Simulation summary

- alpha2-AlTi3: vdW-DF3-opt1 (remark: doubtful: it includes the strain energy of another functional's geometry) formation enthalpy -0.29 eV per atom; vs experiment: formation enthalpy -101.2 kJ/mol (from fcc Al and alpha-Ti)